DFT results

formula, case, functional, remark, result
Cl-terminated Si(001)-(2×1) with rebonded SB steps, "reaction SiH3(g) + Cl* → SiH3Cl(g) (abstraction by a radical) at a surface Si atom that is rebonded to a step, 4.73 nm² slab cell", RPBE//r2SCAN+rVV10, r2SCAN+rVV10 missed its lab check on barriers; a barrierless path may exist; an electron probably moves on adsorption; the surface has already gained unpaired spins, activation energy from the adsorbed state -0.12 eV
α-cristobalite SiO₂(101) surface with 4.9 single silanols/nm², "etch step (*O)2SiF2 + PF5(g) → (*O)SiF3 + *OPF4 (PF5 breaking the Si-O back bond; once the site has reacted with 1 HF), periodic slab with a lateral area of 1.63 nm²", r2SCAN+rVV10, this method missed its lab check on barriers; a barrierless path may exist, activation energy from the adsorbed state 1.48 eV; transition-state energy relative to the separated reactants 1.13 eV; back-reaction barrier 0.89 eV; overall activation energy (maximum energy increase from any state to any subsequent state) 1.48 eV